First-principles data

PbSnSSe (space group No. 160), at 1.5 GPa; CAM-B3LYP; computed band gap: 2.89 eV